Al5BiAs2Se3 (space group Pmm2) by PBEsol+D3(BJ) → energy of mixing from Al5As3Se3 and Al5Bi3Se3 in the Pmm2 structure 12.76 meV/atom